Relaxed structures from a DFT study of these cases:
- bulk polar (Pca21) Hf0.5Zr0.5O2; ordered alloy, stress-free
- bulk rock-salt TiN; stress-free
- a shorted capacitor of polar (Pca21) Hf0.5Zr0.5O2 (001) between Ti-ended TiN(111) electrodes; 8 cation planes thick, ordered alloy, rock-salt TiN strained to fit the film, abrupt single-domain model

They can include metastable forms, forms that only their symmetry keeps from distorting, and reference structures, such as a clean host or a free molecule. Many lattices were held, and may come from another functional. Learned potentials proposed many of the starting structures, and made any amorphous part.

A periodic stack of film and electrode (24 Hf, 30 N, 95 O, 40 Ti and 24 Zr atoms), relaxed in r2SCAN+rVV10 with its third lattice vector free:
213
Lattice="5.2453 0 0 0.0046 15.1053 0 0.8735 -7.7033 29.9239" pbc="T T T"
Zr 2.621 12.489 0.043
O 0.846 1.432 0.717
O 3.501 5.876 0.682
O 0.877 6.489 0.738
O 3.473 0.768 0.814
O 3.524 10.897 0.814
O 0.886 11.452 0.76
O 4.108 3.421 1.032
O 1.475 3.853 1.047
O 4.132 8.477 1.115
O 1.489 13.884 1.089
O 1.489 8.869 1.209
O 4.164 13.53 1.176
Hf 0.212 2.452 2.399
Zr 2.836 4.827 2.385
Zr 2.85 -0.223 2.484
Hf 0.25 7.499 2.459
Zr 2.858 9.846 2.498
Hf 0.238 12.511 2.455
O 1.941 1.452 3.191
O 4.599 5.831 3.187
O 1.971 6.487 3.206
O 1.995 11.538 3.213
O 4.589 0.817 3.257
O 4.631 10.856 3.257
O 3.881 3.461 3.638
O 1.244 3.815 3.648
O 3.92 8.471 3.71
O 1.274 8.85 3.745
O 3.912 13.511 3.726
O 1.255 13.88 3.703
Zr 2.528 2.435 4.949
Hf 5.145 4.796 4.936
Hf 5.141 -0.24 4.994
Zr 2.527 7.472 4.996
Hf 5.152 9.826 5.01
Zr 2.534 12.52 5.008
O 3.395 0.748 5.72
O 0.778 1.429 5.73
O 3.404 5.779 5.693
O 0.77 6.46 5.735
O 3.399 10.812 5.72
O 0.782 11.496 5.754
O 4.116 3.426 6.201
O 1.469 3.806 6.204
O 4.108 -1.611 6.269
O 1.462 -1.224 6.258
O 4.106 8.455 6.261
O 1.466 8.836 6.272
Zr 2.859 -0.233 7.545
Hf 0.23 2.454 7.483
Zr 2.844 4.793 7.486
Hf 0.238 7.488 7.515
Zr 2.855 9.842 7.53
Hf 0.245 12.516 7.523
O 1.987 1.472 8.223
O 4.602 5.816 8.247
O 1.979 6.491 8.245
O 4.617 0.776 8.265
O 4.625 10.828 8.261
O 1.998 11.536 8.253
O 3.902 3.434 8.735
O 1.261 3.816 8.744
O 3.937 -1.624 8.801
O 1.28 -1.224 8.788
O 3.919 8.471 8.798
O 1.276 8.846 8.804
Hf 5.142 -0.259 10.036
Zr 2.534 2.42 10.034
Hf 5.145 4.794 10.002
Zr 2.53 7.481 10.05
Zr 2.521 -2.56 10.072
Hf 5.15 9.825 10.052
O 0.738 1.425 10.728
O 3.411 5.792 10.763
O 0.785 6.453 10.824
O 3.419 10.846 10.803
O 0.772 11.509 10.768
O 4.075 3.412 11.221
O 1.449 -1.228 11.328
O 1.436 3.806 11.269
O 4.12 8.462 11.338
O 1.479 8.844 11.339
O 4.088 -1.517 11.361
Hf 5.423 2.441 12.498
Zr 2.828 4.793 12.535
Hf 5.471 -2.595 12.562
Hf 5.517 7.497 12.589
Zr 2.89 9.837 12.6
Zr 2.823 -0.273 12.704
O 1.917 1.492 13.113
O 4.649 10.787 13.348
O 1.985 11.523 13.319
O 4.599 5.84 13.354
O 1.971 6.457 13.391
O 4.487 0.904 13.537
O 3.931 3.459 13.71
O 1.163 -1.221 13.827
O 1.304 3.773 13.805
O 3.978 -1.757 13.872
O 3.994 8.424 13.89
O 1.369 8.857 13.895
Zr 2.587 2.232 14.939
Hf 5.189 4.737 15.024
Zr 2.436 -2.474 15.097
Hf 5.143 9.775 15.129
Hf 4.835 -0.287 15.175
Zr 2.543 7.489 15.173
O 3.826 -3.968 16.019
O 0.992 1.121 15.957
O 1.181 -3.948 16.067
O 3.911 3.602 16.119
O 1.252 6.045 16.064
O 3.89 6.121 16.105
O 0.993 -1.478 16.319
O 1.304 3.516 16.328
O 1.23 8.62 16.427
O 3.9 8.63 16.408
O 3.753 1.141 16.451
O 3.719 -1.505 16.578
Zr 2.246 -0.078 17.229
Hf 5.119 -2.918 17.415
Hf 5.137 2.497 17.414
Zr 2.585 4.84 17.415
Hf 5.226 7.207 17.373
Zr 2.582 9.94 17.531
O 0.792 -4.506 18.66
O 3.44 -3.262 18.679
O 0.872 1.162 18.678
O 3.425 2.843 18.656
O 0.759 -1.677 18.845
O 3.351 -0.172 18.94
Ti 4.258 4.382 19.919
Ti 4.279 -4.713 19.997
Ti 1.72 2.87 19.97
Ti 1.613 5.939 19.96
Ti 4.211 7.405 20.042
Ti 1.565 8.97 20.035
Ti 1.662 -3.184 20.068
Ti 4.233 -1.681 20.106
Ti 1.591 -0.172 20.132
Ti 4.223 1.344 20.064
N 5.156 2.863 21.098
N 2.511 4.39 21.101
N 5.119 5.9 21.071
N 2.457 7.43 21.085
N 5.087 8.913 21.149
N 2.508 -4.686 21.173
N 5.135 -3.179 21.169
N 2.488 -1.669 21.215
N 5.096 -0.166 21.204
N 2.499 1.356 21.169
Ti 0.767 1.362 22.344
Ti 3.381 2.884 22.308
Ti 0.737 4.389 22.266
Ti 3.367 5.89 22.272
Ti 0.749 7.401 22.309
Ti 3.352 8.913 22.328
Ti 0.719 -4.675 22.362
Ti 3.379 -3.177 22.374
Ti 0.762 -1.669 22.394
Ti 3.389 -0.151 22.373
N 1.639 2.872 23.545
N 4.259 4.387 23.519
N 1.617 5.897 23.533
N 4.24 -4.686 23.597
N 1.625 -3.18 23.607
N 4.249 -1.668 23.611
N 1.622 -0.146 23.611
N 4.253 1.362 23.576
N 4.23 7.409 23.552
N 1.611 8.919 23.57
Ti 2.501 4.399 24.748
Ti 5.122 -6.194 24.807
Ti 2.502 -4.685 24.834
Ti 2.514 1.351 24.827
Ti 5.118 2.863 24.793
Ti 5.09 5.902 24.759
Ti 2.488 7.405 24.792
Ti 5.112 -3.18 24.862
Ti 2.5 -1.656 24.857
Ti 5.124 -0.151 24.861
N 3.401 2.884 25.949
N 0.786 4.386 25.925
N 3.36 5.887 25.946
N 3.342 -6.195 26.012
N 0.771 -4.678 26.025
N 3.371 -0.15 26.041
N 5.989 1.356 26.033
N 5.957 7.411 25.995
N 3.389 -3.191 26.076
N 5.984 -1.649 26.051
Ti 1.676 2.878 27.048
Ti 4.294 4.382 27.016
Ti 1.625 5.909 27.047
Ti 4.287 -4.738 27.132
Ti 1.642 -3.148 27.115
Ti 4.157 7.392 27.113
Ti 1.547 -6.178 27.157
Ti 4.253 -1.673 27.16
Ti 1.646 -0.147 27.191
Ti 4.201 1.384 27.177
O 5.195 2.972 28.248
O 2.572 4.415 28.209
O 5.093 -6.35 28.405
O 5.006 5.901 28.43
O 2.332 7.343 28.386
O 2.351 1.431 28.494
Zr 3.449 -5.311 29.842
Hf 5.985 7.277 29.825
Hf 6.061 -2.806 29.883
Zr 3.419 -0.219 29.856
Hf 6.078 2.125 29.905
